DFT results

When Pt substituting for Ag in Sr6AgCu (P-31c) (1 in 4) is calculated with optB88-vdW (remark: doubtful: it includes the strain energy of another functional's geometry), the substitution energy E_sub is -1.83 eV. We ran HSE on Sb replacing S in K2WO3S (P-1, No. 2) (1 in every 4 substituted) and found that its substitution energy E_sub is 3.42 eV. We ran r²SCAN on Sc replacing Ca (9-fold site) in Ca3Ni2Ga3 (P2_1/m, No. 11) (1 in every 12 substituted) and found that its substitution energy E_sub is -0.28 eV. When Ca substituting for Cd in wurtzite CdS (P63mc) (1 in 18) is calculated with DFT-LDA (remark: doubtful: it includes the strain energy of another functional's geometry), the substitution energy E_sub is -2.55 eV. When Ca replacing Mg in akimotoite (MgSiO3) (R-3, No. 148) (1 in every 8 substituted) is calculated with r²SCAN (remark: doubtful), the substitution energy E_sub is 0.38 eV. We ran r2SCAN+rVV10 on Mo replacing Fe (15-fold site) in xifengite (Fe5Si3) (1 in every 20 substituted) (remark: doubtful: the cells may differ in a second way, such as a distortion that only some of them made, so their differences needn't come from the stated change) and found that its substitution energy E_sub is -0.16 eV. When F substituting for O (site 3 of 6) in Sc2ZnVO6 (P1) (1 in 18) is calculated with r2SCAN-L (remark: doubtful: it includes the strain energy of another functional's geometry), the substitution energy E_sub is -0.39 eV. We ran SCAN+rVV10 on Bi replacing Te (site 1 of 3) in ordered PbSe0.375Te0.625 (P2/m, No. 10) (1 in every 10 substituted) (remark: doubtful: it includes the strain energy of another functional's geometry) and found that its substitution energy E_sub is 1.33 eV. When Sc replacing Zr in Tl2PbZrSe4 (C2/c, No. 15) (1 in every 4 substituted) is calculated with MACE-MPA-0 (machine-learned potential), the substitution energy E_sub is -0.38 eV. When Ni substituting for Pd (next to 4 La and 8 Pd) in LaPd6Bi (P4/mmm) (1 in 24) is calculated with GGA-PBEsol, the substitution energy E_sub is 1.05 eV. When Sn replacing Si (next to 6 Pt and 3 Ti) in Ti3Pt4Si4 (C2/m, No. 12) (1 in every 12 substituted) is calculated with r²SCAN, the substitution energy E_sub is 1.74 eV. When Ru replacing Rh in Sc4RhNi2Zn (R-3m, No. 166) (1 in every 4 substituted) is calculated with PET-OMAD-S (machine-learned potential), the substitution energy E_sub is 0.67 eV.